BaSrSnO4 (Cmcm) / SevenNet-0 (machine-learned potential) / ΔH_f -2.4 eV atom⁻¹